Computed values

rhombohedral ordered Ba₀.₅Sr₀.₅O in #166, (0001) biaxial strain, ε = -3% | PBE | average electron effective mass: 0.50 m₀
Y2GeSiO7 in Cm | revPBE | average electron effective mass: 0.50 m₀
trigonal Al₃SbAs₂ in #156, (0001) biaxial strain, ε = -3% | GLLB-SC | average electron effective mass: 0.33 m₀
Mg2Cd2SSeTe2 in Pmm2, +1% biaxial strain in the (001) plane, other dimensions held | PBEsol | average electron effective mass: 0.13 m₀
tetragonal ordered SrHf₀.₅Ti₀.₅O₃ in #123, +4.5% equibiaxial strain in (110), other strain components zero | PBE | average electron effective mass: 0.78 m₀
In5AlP6 in P3m1 | SCAN | average electron effective mass: 0.08 m₀
rhombohedral Sc₂FeAlO₆ in #146 | PBEsol | average electron effective mass: 4.28 m₀
Ba2ScNbO6 in Amm2, on the lattice of Sr2ScNbO6 | PBEsol (remark: doubtful) | average electron effective mass: 0.72 m₀